DFT results

monoclinic PdNbSi<sub>2</sub> (P2<sub>1</sub>/m, No. 11), at 6 GPa; DFT (LDA); calculated band gap E<sub>g</sub> 0.00 eV
cubic tin(IV) oxide (Fd-3m, No. 227); GW (G0W0 from LDA); calculated band gap E<sub>g</sub> 4.26 eV [experimental value: SnO2 (phase not stated): band gap 3.6 eV (macroscopic bulk)]
HgZnSSe (P3m1); DFT-r2SCAN; calculated band gap E<sub>g</sub> 0.63 eV
W<sub>3</sub>S<sub>4</sub>Se<sub>2</sub>, 2D sheet, +3% uniaxial strain along a shortest lattice vector, other dimensions held; GFN1-xTB (tight binding); calculated band gap E<sub>g</sub> 1.84 eV
Ru3Cu2NiAl6 (Cmmm), -3.6% uniaxial strain along [010], other dimensions held; DFT-r2SCAN; calculated band gap E<sub>g</sub> 0.00 eV
InSbSTe2 (R3m), on the lattice of BiSbSTe2; PBE+D3(BJ) (remark: doubtful: the gap is so narrow that the bands may be crossed or inverted); calculated band gap E<sub>g</sub> 0.06 eV
AlTaO4 (P2/c); revTPSS; calculated band gap E<sub>g</sub> 3.67 eV
trigonal AuBSe<sub>2</sub> (P3m1, No. 156), -3% biaxial strain in the (0001) plane; PBE+D3(BJ); calculated band gap E<sub>g</sub> 0.00 eV